Calculated properties

1. Sc2BiO2 [I4/mmm], (103) surface plane: PBEsol surface energy 0.82 J/m²
2. GaNaSiO4 [P63], (0001) surface plane: r2SCAN (remark: may be polar) surface energy 1.44 J/m²
3. Co2YGeC [Cmcm], (110) surface plane: r2SCAN surface energy 2.07 J/m²
4. Y2PdAs2 [P63mc], (10-10) surface: r2SCAN surface energy 1.22 J/m²